First-principles data

the gas-phase reaction AlCl2(OEt) → AlCl2 + OEt was studied in a collision-limit estimate on r²SCAN-D4//PBE0-D3(BJ) (remark: not checked against measurements), where its log10 of an upper bound on the high-pressure rate constant in s⁻¹ (200 °C) equals -29.4, its log10 of an upper bound on the high-pressure rate constant in s⁻¹ (300 °C) equals -20.9 and its log10 of an upper bound on the high-pressure rate constant in s⁻¹ (400 °C) equals -14.9.
the gas-phase reaction AsFCl2 → AsCl2 + F was studied in a collision-limit estimate on CCSD(T)//PBE0-D3(BJ) (remark: not checked against measurements), where its log10 of an upper bound on the high-pressure rate constant in s⁻¹ (200 °C) equals -30.6, its log10 of an upper bound on the high-pressure rate constant in s⁻¹ (300 °C) equals -22.3 and its log10 of an upper bound on the high-pressure rate constant in s⁻¹ (400 °C) equals -16.5.
Within a collision-limit estimate on r²SCAN-D4//PBE0-D3(BJ), the gas-phase reaction LaCp2Et → LaCp2 + Et (remark: not checked against measurements) is found to have a log10 of an upper bound on the high-pressure rate constant in s⁻¹ (200 °C) of -7.6, a log10 of an upper bound on the high-pressure rate constant in s⁻¹ (300 °C) of -3.2 and a log10 of an upper bound on the high-pressure rate constant in s⁻¹ (400 °C) of -0.1.
the gas-phase reaction AlMe3(PH3) → AlMe3 + PH3 was studied in a collision-limit estimate on r²SCAN-D4//PBE0-D3(BJ) (remark: not checked against measurements), where its log10 of an upper bound on the high-pressure rate constant in s⁻¹ (200 °C) equals 12.3.
the gas-phase reaction Rh(iPr-amd)(C2H4)2 → Rh(iPr-amd)(C2H4) + C2H4 (iPr-amd: N,N'-diisopropylacetamidinato) was studied in a collision-limit estimate on PBE0-D3(BJ) (remark: not checked against measurements), where its log10 of an upper bound on the high-pressure rate constant in s⁻¹ (200 °C) equals 2.8, its log10 of an upper bound on the high-pressure rate constant in s⁻¹ (300 °C) equals 5.7 and its log10 of an upper bound on the high-pressure rate constant in s⁻¹ (400 °C) equals 7.6.
Within a collision-limit estimate on CCSD(T)//PBE0-D3(BJ), the gas-phase reaction [ZnCl(NH2)]2 → 2 ZnCl(NH2) (remark: not checked against measurements) is found to have a log10 of an upper bound on the high-pressure rate constant in s⁻¹ (200 °C) of -0.1, a log10 of an upper bound on the high-pressure rate constant in s⁻¹ (300 °C) of 3.3 and a log10 of an upper bound on the high-pressure rate constant in s⁻¹ (400 °C) of 5.7.
Within a collision-limit estimate on PBE0-D3(BJ), the gas-phase reaction FeCpCl(CO)2 → FeCpCl(CO) + CO (remark: not checked against measurements; a ground state's spin is unsure) is found to have a log10 of an upper bound on the high-pressure rate constant in s⁻¹ (200 °C) of 8.6, a log10 of an upper bound on the high-pressure rate constant in s⁻¹ (300 °C) of 10.5 and a log10 of an upper bound on the high-pressure rate constant in s⁻¹ (400 °C) of 11.7.
the gas-phase reaction NbF4(OH) → NbF4 + OH was studied in a collision-limit estimate on CCSD(T)//PBE0-D3(BJ) (remark: not checked against measurements), where its log10 of an upper bound on the high-pressure rate constant in s⁻¹ (200 °C) equals -28.2, its log10 of an upper bound on the high-pressure rate constant in s⁻¹ (300 °C) equals -20.1 and its log10 of an upper bound on the high-pressure rate constant in s⁻¹ (400 °C) equals -14.5.
Within a collision-limit estimate on r²SCAN-D4//PBE0-D3(BJ), the gas-phase reaction ScCl3(thf) → ScCl3 + THF (thf: tetrahydrofuran) (remark: not checked against measurements) is found to have a log10 of an upper bound on the high-pressure rate constant in s⁻¹ (200 °C) of 0.7, a log10 of an upper bound on the high-pressure rate constant in s⁻¹ (300 °C) of 3.7 and a log10 of an upper bound on the high-pressure rate constant in s⁻¹ (400 °C) of 5.8.
Within a collision-limit estimate on PBE0-D3(BJ), the gas-phase reaction AlCl2(OH) → AlCl2 + OH (remark: not checked against measurements) is found to have a log10 of an upper bound on the high-pressure rate constant in s⁻¹ (200 °C) of -37.9, a log10 of an upper bound on the high-pressure rate constant in s⁻¹ (300 °C) of -28.2 and a log10 of an upper bound on the high-pressure rate constant in s⁻¹ (400 °C) of -21.4.
the gas-phase reaction PCl2(OMe) → PCl2 + OMe was studied in a collision-limit estimate on PBE0-D3(BJ) (remark: not checked against measurements), where its log10 of an upper bound on the high-pressure rate constant in s⁻¹ (200 °C) equals -18.7, its log10 of an upper bound on the high-pressure rate constant in s⁻¹ (300 °C) equals -12.1 and its log10 of an upper bound on the high-pressure rate constant in s⁻¹ (400 °C) equals -7.5.
the gas-phase reaction GaMe2(NSi2H6) → GaMe2 + NSi2H6 (NSi2H6: disilylamido) was studied in a collision-limit estimate on CCSD(T)//PBE0-D3(BJ) (remark: not checked against measurements), where its log10 of an upper bound on the high-pressure rate constant in s⁻¹ (200 °C) equals -28.1, its log10 of an upper bound on the high-pressure rate constant in s⁻¹ (300 °C) equals -19.8 and its log10 of an upper bound on the high-pressure rate constant in s⁻¹ (400 °C) equals -14.0.
the gas-phase reaction Zn(acac)2(NH2Me) → Zn(acac)2 + MeNH2 (acac: acetylacetonato) was studied in a collision-limit estimate on r²SCAN-D4//PBE0-D3(BJ) (remark: not checked against measurements), where its log10 of an upper bound on the high-pressure rate constant in s⁻¹ (200 °C) equals 12.0 and its log10 of an upper bound on the high-pressure rate constant in s⁻¹ (300 °C) equals 12.9.
the gas-phase reaction InBr3(NHMe2) → InBr3 + HNMe2 was studied in a collision-limit estimate on PBE0-D3(BJ) (remark: not checked against measurements), where its log10 of an upper bound on the high-pressure rate constant in s⁻¹ (200 °C) equals 3.7, its log10 of an upper bound on the high-pressure rate constant in s⁻¹ (300 °C) equals 6.3 and its log10 of an upper bound on the high-pressure rate constant in s⁻¹ (400 °C) equals 8.1.
the gas-phase reaction TeH(vinyl) → TeH + vinyl was studied in a collision-limit estimate on ωB97M(2)//PBE0-D3(BJ) (remark: not checked against measurements; spin-orbit coupling is treated only roughly), where its log10 of an upper bound on the high-pressure rate constant in s⁻¹ (200 °C) equals -11.5, its log10 of an upper bound on the high-pressure rate constant in s⁻¹ (300 °C) equals -6.5 and its log10 of an upper bound on the high-pressure rate constant in s⁻¹ (400 °C) equals -3.0.
Within a collision-limit estimate on PBE0-D3(BJ), the gas-phase reaction BCl(NH2)2 → B(NH2)2 + Cl (remark: not checked against measurements) is found to have a log10 of an upper bound on the high-pressure rate constant in s⁻¹ (200 °C) of -39.0, a log10 of an upper bound on the high-pressure rate constant in s⁻¹ (300 °C) of -29.3 and a log10 of an upper bound on the high-pressure rate constant in s⁻¹ (400 °C) of -22.4.